Formula; Space group; Theory; Remark; Result
Ag2MnAlSe4; I-4; r²SCAN+rVV10; -; net spin moment 0.50 μB/atom
C5H6AgClN2O4; P-1; r²SCAN+rVV10; -; "dE_g/dP -135 meV/GPa; calculated band-gap deformation potential dE_g/d ln V 2.37 eV; calculated rate of change of the minimum vertical gap with the natural logarithm of volume 2.87 eV; bulk modulus −V(∂P/∂V) 17.6 GPa"
La5Pb3Se; P63/mcm; r2SCAN meta-GGA; metallic, and in good metals electrons carry most of the heat; "bulk modulus divided by modulus of rigidity 1.73; longitudinal speed of sound 3.48 km s⁻¹; vt 1.99 km s⁻¹; average elastic wave velocity vm 2.21 km s⁻¹; Debye temperature 205 K; minimum lattice thermal conductivity 0.40 W/m·K"
C4H8F4O2Te; C2/c; r²SCAN+rVV10; -; "per-atom electron population of the occupied C(2p) states 2.7; normalized first moment of the occupied C 2p projected density of states about the VBM -5.20 eV; per-atom electron population of the occupied H(1s) states 0.7; normalized first moment of the occupied H 1s projected density of states about the VBM -5.09 eV; per-atom electron population of the occupied O(2p) states 4.5; normalized first moment of the occupied O 2p projected density of states about the VBM -4.02 eV"
Np2Sb; P63/mmc; r2SCAN meta-GGA; -; "imaginary dielectric function ε2 (interband only) at 0.5 eV 53; imaginary dielectric function ε2 (interband only) at 0.75 eV 53; imaginary dielectric function ε2 (interband only) at 1 eV 41; imaginary dielectric function ε2 (interband only) at 1.25 eV 30; imaginary dielectric function ε2 (interband only) at 1.5 eV 25; imaginary dielectric function ε2 (interband only) at 2 eV 25"
CaLa5Zn4; P4/mmm; r2SCAN meta-GGA; -; "relative change in magnetic moment per unit volumetric strain, (dM/M)/(dV/V) 1.82; bulk modulus −V(∂P/∂V) 35.5 GPa"
LiTlOs2O8; C2/m; r2SCAN meta-GGA; -; "ωp 0.26 eV; √⟨v_F²⟩ 1.12 ×10⁵ m/s; ρ0λ product 975 ×10⁻¹⁶ Ω m²; smallest intraband plasma frequency 0.16 eV; maximum Drude plasma frequency 0.37 eV; resistivity × MFP along the best axis 505 ×10⁻¹⁶ Ω m²"
LaPdAuGa2; P4/nmm; r2SCAN meta-GGA; -; ρλ figure of merit along the worst transport axis 54.2 ×10⁻¹⁶ Ω m²
Cs2Sc2NpS6; C2/m; HSE06 hybrid DFT; -; calculated min. direct gap 3.01 eV
CuPtAsO6; C2/c; r²SCAN+U; -; DOS(EF) 0.29 per eV per atom
SbPO2F6; P-1; r²SCAN+rVV10; -; "E above hull 0.0 meV per atom; E_coh 4.24 eV per atom; crystal density 3.65 g/cm³; formation enthalpy with spin-orbit coupling -2.502 eV per atom"
K2BaSbH; P4/mmm; r²SCAN+rVV10 shifted to the HSE06 gap; -; "refractive index for 589 nm light polarised normal to the c axis 3.05; RI at 589 nm (along c) 2.73"
C12H12MnN10O2; P21/c; r²SCAN+rVV10; -; atomic volume 9.9 Å^3/atom
Rb3CeSc2Te6; C2/m; r²SCAN+rVV10; -; calculated min. direct gap 0.78 eV
Ca5Cu2Sn; I4/mcm; r2SCAN meta-GGA; -; "average Bader volume of Ca 17.4 Å3; average Bader volume of Cu 38.2 Å3; average Bader volume of Sn 64.2 Å3"
La8Bi5Se; I-4; r²SCAN+rVV10; -; "electric field gradient Vzz at Se 7.50 ×10²¹ V/m²; EFG asymmetry parameter η at the Se site 0.00"